Calculated properties

formula & space group & system & theory & result \\
\hline
Zn8S4Se3Te & Pmm2 & neutral Se vacancy (site 1 of 2), 32-atom cell, from the pure elements & r²SCAN & ΔE$_{f}$ 3.68 eV \\
Sn$_{3}$Si$_{3}$C$_{4}$Ge$_{2}$ & Cm, #8 & neutral germanium-on-tin antisite (next to 4 C), 36 atoms per supercell & r²SCAN & mean outward relaxation of the nearest neighbours around the defect -0.011 angstrom; largest displacement of a host atom 0.176 angstrom \\